| Formula | Space group | System | Functional | Remark | Result |
|---|---|---|---|---|---|
| wurtzite GaN | P63mc | Zn on Ga's site next to a vacancy of N, charge +1, spin 1/2, about Cs symmetry | HSE | this charge is never the stable one | net spin on all the Ga atoms 0.58 electrons; net spin on all the N atoms 0.34 electrons; net spin on all the Zn atoms 0.09 electrons |
| monoclinic Ga2O3 | - | titanium–germanium complex (Ti_Ga–Ge_Ga), net charge +1, electron spin 1/2, host Ga sites with 4 bonds to O averaging 1.84 Å and 6 averaging 2.00 Å, symmetry close to C1 | PBEsol on HSE06 geometries | - | net spin on all the Ga atoms 0.11 electrons; net spin on all the Ge atoms 0.00 electrons; net spin on all the O atoms 0.17 electrons; net spin on all the Ti atoms 0.71 electrons |
| gallium phosphide GaP | - | substitutional hafnium impurity at the gallium site (Hf_Ga), defect charge -1, total spin 1, approximate point group C3v | DD-PBE0 on HSE06 geometries | - | net spin on all the Ga atoms 0.50 electrons; net spin on all the Hf atoms 0.85 electrons; net spin on all the P atoms 0.65 electrons |
| hafnium zirconium oxide HfZrO4 | Pc | titanium–gallium complex (Ti_Hf–Ga_Hf), polar orthorhombic polymorph, (001) planes occupied alternately by hafnium and zirconium, defect with net charge 0, electron spin 1/2 and symmetry close to C1 | HSE | a lower, rearranged state exists | net spin on all the Ga atoms 0.00 electrons; net spin on all the Hf atoms -0.01 electrons; net spin on all the O atoms 1.05 electrons; net spin on all the Ti atoms -0.04 electrons; net spin on all the Zr atoms -0.01 electrons |